DFT results

formula	space group	system	measured	functional	formation energy [eV per atom]
CsAs4O6F	Amm2	-	-	rev-vdW-DF2	-1.49
CrNaRbO4	P6_3	-	-	r²SCAN+rVV10	-2.10
Au2RbBr5Cl2	C2/c	ISPIN = 1	-	r²SCAN+rVV10	-0.65
Tl3AsS3	R3c	-	-	r²SCAN+rVV10	-0.37
PdSeCl	C2/m	-	-	r²SCAN+rVV10	-0.53
Ba4Rb2S5	P2/m	-	-	r²SCAN+rVV10	-2.03
ZnPd2Ca2	Immm	-	-	GGA-PBE	-0.69
In2Te3	P2_1	-	In2Te3 (F-43m): formation enthalpy -47.4 kcal/mol (298 K, combustion calorimetry)	r²SCAN+rVV10	-0.38
Pd4CsAs2	R-3m	-	-	r²SCAN	-0.41
WOCl3	P4_2/mnm	-	WOCl3 (phase not stated): formation enthalpy -694.1 kJ/mol (single crystal)	r²SCAN	-1.44
La6Te2SI6	P-31m	-	-	r²SCAN+rVV10	-1.83
Ag2XeF6	Cmce	-	-	r²SCAN	-1.07
BeB5P3	R3m	-	-	GGA-PBE	-0.05
TiFeN2	R-3m	ISPIN = 1	-	r²SCAN+rVV10	-0.98
BePt6Li	R-3	-	-	r²SCAN	-0.23
Be2Mn	Fd-3m	ISPIN = 1	-	r²SCAN	-0.09